Within r2SCAN, BaLaRh$_{4}$Si$_{4}$ (space group Cmmm, no. 65) is found to have a volume of 18.9 Å³/atom.